DFT results

amorphous Al$_{2}$O$_{3}$ surface at a coverage of 7.2 OH per nm², F atom (bonded to C; one of 2 alike) of intact adsorbed CF2, θ = 0.90 nm⁻² by r2SCAN ΔSCF on r2SCAN+rVV10 geometries (remark: not checked against measurements; one small patch, and a learned potential made the glass; the surface is metastable, as it has a lower form; at best metastable, as a reacted form is lower; a bond of the surface opens) => core-level F 1s binding-energy shift (relative to F bonded to C in gaseous CF2) -4.55 eV, initial-state part of the F 1s shift (relative to F bonded to C in gaseous CF2) -2.92 eV, final-state (screening) part of the F 1s shift (relative to F bonded to C in gaseous CF2) -1.63 eV